Crystal & Case & Functional & Remark & Result \\
\hline
a-In-Ga-O (cation ratio In:Ga = 1:5) & O atom (bonded to 4 Ga; to 3 Ga without the defect; 4.00 Å from the defect) at an O vacancy with one H 3.2 Å away (charge -1; as H on metal; the missing O was bonded to 3 Ga; the metals nearest to the vacant site are Ga at 1.6 Å, In at 1.8 Å, Ga at 2.1 Å, Ga at 3.1 Å and Ga at 3.4 Å) & r2SCAN & such values missed their lab check; a learned potential made the glass; metals trap two of the electrons, and in HSE06 such forms are almost never as stable as charge +1; the sign means little, as η is near 1 & ¹⁷O quadrupole coupling constant (C_Q) 1.50 MHz; electric field gradient asymmetry parameter 0.94 \\
amorphous mixed oxide of indium, gallium and zinc in the atomic proportions 5:1:6 & O atom (bonded to 4 Zn; 3.55 Å from the defect) at interstitial H (charge -1; as a hydroxyl; nearest metals Zn at 2.4 Å, Zn at 2.4 Å, Zn at 2.4 Å, Ga at 2.6 Å and In at 2.7 Å) & r2SCAN & such values missed their lab check; a learned potential made the glass; it may ionize in a larger cell; metals trap two of the electrons, and in HSE06 such forms are almost never as stable as charge +1; includes a lasting rearrangement of the glass & ¹⁷O quadrupole coupling constant (C_Q) 0.50 MHz; electric field gradient asymmetry parameter 0.50 \\
amorphous In-Ga-Zn oxide (In:Ga:Zn = 3:2:1) & O atom (bonded to 3 In and 1 Ga; 3.96 Å from the defect) at an O vacancy holding one H (charge -1; as H on metal; the missing O was bonded to 3 In; nearest metals In at 1.9 Å, In at 2.0 Å, In at 2.4 Å, In at 3.0 Å and Ga at 3.5 Å) & r2SCAN & such values missed their lab check; a learned potential made the glass; metals trap two of the electrons, and in HSE06 such forms are almost never as stable as charge +1 & ¹⁷O quadrupole coupling constant (C_Q) 2.68 MHz; electric field gradient asymmetry parameter 0.79 \\
amorphous In-Ga-Zn oxide (In:Ga:Zn = 1:4:1) & O atom (bonded to 2 Ga and 1 Zn; 2.93 Å from the defect) at an O vacancy holding two H (charge 0; as two H on metals; the missing O was bonded to 3 Ga; nearest metals Ga at 2.1 Å, Ga at 2.3 Å, Ga at 2.9 Å, Zn at 3.0 Å and Ga at 3.2 Å) & r2SCAN & such values missed their lab check; a learned potential made the glass; includes a lasting rearrangement of the glass; the sign means little, as η is near 1 & ¹⁷O quadrupole coupling constant (C_Q) 3.53 MHz; electric field gradient asymmetry parameter 0.96 \\
amorphous In-Ga oxide (In:Ga = 2:1) & O atom (bonded to 1 In and 2 Ga at 1.83 to 2.27 Å), defect-free, quenched sample 7 & r2SCAN & such values missed their lab check; a learned potential made the glass & ¹⁷O quadrupole coupling constant (C_Q) 5.32 MHz; electric field gradient asymmetry parameter 0.03 \\
amorphous mixed oxide of indium, gallium and zinc in the atomic proportions 3:1:1 & O atom (bonded to 1 In, 1 Ga and 1 Zn at 1.78 to 2.10 Å), defect-free, quenched sample 6 & HSE06 on r2SCAN geometries & such values missed their lab check; a learned potential made the glass & ¹⁷O quadrupole coupling constant (C_Q) 5.15 MHz \\
a-In-Ga-O (cation ratio In:Ga = 3:1) & O atom (bonded to 3 In and 1 Ga at 2.02 to 2.16 Å), defect-free, quenched sample 8 & r2SCAN & such values missed their lab check; a learned potential made the glass & ¹⁷O quadrupole coupling constant (C_Q) -1.08 MHz; electric field gradient asymmetry parameter 0.43 \\
a-InGaZnO₄ (low density, 5.53 g/cc) & O atom (bonded to 3 In and 1 Zn; 2.70 Å from the defect) at an O vacancy with one H 2.5 Å away (charge -1; as H on metal; the missing O was bonded to 4 In; the metals nearest to the vacant site are In at 1.9 Å, In at 2.0 Å, In at 2.5 Å, In at 2.7 Å and Ga at 3.6 Å) & r2SCAN & such values missed their lab check; a learned potential made the glass; metals trap two of the electrons, and in HSE06 such forms are almost never as stable as charge +1; includes a lasting rearrangement of the glass & ¹⁷O quadrupole coupling constant (C_Q) 0.72 MHz; electric field gradient asymmetry parameter 0.52 \\
amorphous mixed oxide of indium, gallium and zinc in the atomic proportions 2:3:1 & O atom (bonded to 2 Ga and 1 Zn at 1.80 to 1.97 Å), defect-free, quenched sample 6 & r2SCAN & such values missed their lab check; a learned potential made the glass & ¹⁷O quadrupole coupling constant (C_Q) 5.46 MHz; electric field gradient asymmetry parameter 0.20 \\
a-In-Zn-O (cation ratio In:Zn = 5:1) & O atom (bonded to 3 In; to 3 In and 1 Zn without the defect; 3.71 Å from the defect) at an O vacancy holding one H (charge +1; as H on metal; the missing O was bonded to 1 In and 2 Zn; nearest metals Zn at 1.8 Å, Zn at 1.9 Å, In at 2.0 Å, In at 3.2 Å and In at 3.7 Å) & HSE06 on r2SCAN geometries & such values missed their lab check; a learned potential made the glass & ¹⁷O quadrupole coupling constant (C_Q) 5.81 MHz \\
a-In-Ga-O (cation ratio In:Ga = 1:2) & O atom (bonded to 3 Ga at 1.81 to 1.99 Å), defect-free, quenched sample 6 & r2SCAN & such values missed their lab check; a learned potential made the glass & ¹⁷O quadrupole coupling constant (C_Q) 3.13 MHz; electric field gradient asymmetry parameter 0.41 \\
amorphous In-Ga-Zn oxide (In:Ga:Zn = 1:2:1) & O atom (bonded to 3 Ga; 2.70 Å from the defect) at an O vacancy (charge +2; the missing O was bonded to 1 In and 2 Ga; nearest metals Ga at 2.1 Å, Ga at 2.3 Å, In at 3.2 Å, In at 3.4 Å and Ga at 3.5 Å) & r2SCAN & such values missed their lab check; a learned potential made the glass; the structure isn't a minimum in HSE06; includes a lasting rearrangement of the glass; the sign means little, as η is near 1 & ¹⁷O quadrupole coupling constant (C_Q) -4.52 MHz; electric field gradient asymmetry parameter 0.93 \\
amorphous mixed oxide of indium, gallium and zinc in the atomic proportions 1:3:6 & O atom (bonded to 1 Ga and 3 Zn at 1.85 to 2.08 Å), defect-free, quenched sample 6 & HSE06 on r2SCAN geometries & such values missed their lab check; a learned potential made the glass & ¹⁷O quadrupole coupling constant (C_Q) -4.16 MHz \\
a-Ga-Zn-O (cation ratio Ga:Zn = 1:1) & O atom (bonded to 1 Ga and 2 Zn; 3.24 Å from the defect) at an O vacancy (charge +2; the missing O was bonded to 2 Ga and 1 Zn; nearest metals Ga at 2.0 Å, Ga at 2.1 Å, Zn at 2.1 Å, Ga at 2.2 Å and Ga at 3.2 Å) & r2SCAN & such values missed their lab check; a learned potential made the glass; includes a lasting rearrangement of the glass & ¹⁷O quadrupole coupling constant (C_Q) 5.85 MHz; electric field gradient asymmetry parameter 0.53 \\
amorphous In-Ga-Zn oxide (In:Ga:Zn = 1:1:4) & O atom (bonded to 2 In and 2 Zn; 3.45 Å from the defect) at an O vacancy (charge +2; the missing O was bonded to 2 In and 2 Zn; nearest metals Zn at 2.2 Å, Zn at 2.2 Å, Ga at 2.7 Å, In at 2.8 Å and In at 2.9 Å) & r2SCAN & such values missed their lab check; a learned potential made the glass & ¹⁷O quadrupole coupling constant (C_Q) -2.78 MHz; electric field gradient asymmetry parameter 0.35 \\
a-Ga-Zn-O (cation ratio Ga:Zn = 1:2) & O atom (bonded to 1 Ga and 2 Zn at 1.81 to 2.00 Å), defect-free, quenched sample 5 & r2SCAN & such values missed their lab check; a learned potential made the glass; the sign means little, as η is near 1 & ¹⁷O quadrupole coupling constant (C_Q) 4.82 MHz; electric field gradient asymmetry parameter 1 \\
a-In-Zn-O (cation ratio In:Zn = 1:3) & O atom (bonded to 1 In and 3 Zn; 3.38 Å from the defect) at an O vacancy holding one H (charge -1; as H on metal; the missing O was bonded to 1 In and 3 Zn; nearest metals In at 1.5 Å, Zn at 1.8 Å, Zn at 1.9 Å, Zn at 2.2 Å and In at 3.3 Å) & HSE06 on r2SCAN geometries & such values missed their lab check; a learned potential made the glass; it may ionize in a larger cell; metals trap two of the electrons, and in HSE06 such forms are almost never as stable as charge +1; the sign means little, as η is near 1 & ¹⁷O quadrupole coupling constant (C_Q) 2.86 MHz \\
amorphous Ga2O3 & O atom (bonded to 4 Ga; to 3 Ga without the defect; 3.30 Å from the defect) at interstitial H (charge +1; as a hydroxyl; nearest metals Ga at 2.3 Å, Ga at 2.6 Å, Ga at 2.7 Å, Ga at 2.7 Å and Ga at 2.9 Å) & HSE06 on r2SCAN geometries & such values missed their lab check; a learned potential made the glass & ¹⁷O quadrupole coupling constant (C_Q) -3.25 MHz \\
a-Ga-Zn-O (cation ratio Ga:Zn = 1:5) & O atom (neighbours Zn at 1.96 Å (which has 4 O), Zn at 1.97 Å (3 O), Zn at 2.05 Å (4 O), Zn at 2.09 Å (4 O); 2.95 Å from the defect) at an O vacancy (charge 0; the missing O was bonded to 2 Ga and 1 Zn; nearest metals Ga at 1.6 Å, Ga at 1.8 Å, Zn at 2.5 Å, Zn at 3.0 Å and Zn at 3.4 Å) & LAK on r2SCAN geometries & such values missed their lab check; a learned potential made the glass; the sign means little, as η is near 1 & ¹⁷O quadrupole coupling constant (C_Q) 2.54 MHz; electric field gradient asymmetry parameter 0.97 \\
amorphous mixed oxide of indium, gallium and zinc in the atomic proportions 1:1:2 & O atom (bonded to 1 Ga and 3 Zn; 3.07 Å from the defect) at interstitial H (charge -1; as H on metal; nearest metals Zn at 1.7 Å, In at 2.0 Å, In at 2.8 Å, Zn at 3.1 Å and Ga at 3.4 Å) & LAK on r2SCAN geometries & such values missed their lab check; a learned potential made the glass; usually not the lowest form at this charge & ¹⁷O quadrupole coupling constant (C_Q) 4.49 MHz \\
a-In-Ga-O (cation ratio In:Ga = 1:1) & O atom (bonded to 3 In and 1 Ga; to 2 In and 1 Ga without the defect; 3.79 Å from the defect) at an O vacancy (charge 0; the missing O was bonded to 3 In and 1 Ga; nearest metals In at 1.6 Å, In at 2.0 Å, Ga at 2.4 Å, In at 2.4 Å and In at 3.7 Å) & r2SCAN & such values missed their lab check; a learned potential made the glass & ¹⁷O quadrupole coupling constant (C_Q) -2.73 MHz; electric field gradient asymmetry parameter 0.46 \\
amorphous mixed oxide of indium, gallium and zinc in the atomic proportions 10:1:1 & O atom (bonded to 3 In; 3.25 Å from the defect) at interstitial H (charge -1; as H on metal; nearest metals In at 1.8 Å, In at 2.6 Å, In at 2.9 Å, In at 3.0 Å and In at 3.1 Å) & LAK on r2SCAN geometries & such values missed their lab check; a learned potential made the glass; the structure isn't a minimum in HSE06; usually not the lowest form at this charge & ¹⁷O quadrupole coupling constant (C_Q) 3.00 MHz \\
a-Ga-Zn-O (cation ratio Ga:Zn = 2:1) & O atom (bonded to 2 Ga and 2 Zn at 1.88 to 2.26 Å), defect-free, quenched sample 4 & r2SCAN & such values missed their lab check; a learned potential made the glass & ¹⁷O quadrupole coupling constant (C_Q) 1.93 MHz; electric field gradient asymmetry parameter 0.16 \\
a-In-Zn-O (cation ratio In:Zn = 1:5) & O atom (bonded to 2 In and 1 Zn; 2.64 Å from the defect) at interstitial H (charge -1; as H on metal; nearest metals Zn at 1.7 Å, Zn at 1.7 Å, Zn at 2.6 Å, In at 2.6 Å and In at 3.3 Å) & r2SCAN & such values missed their lab check; a learned potential made the glass; usually not the lowest form at this charge; the sign means little, as η is near 1 & ¹⁷O quadrupole coupling constant (C_Q) -4.78 MHz; electric field gradient asymmetry parameter 0.99 \\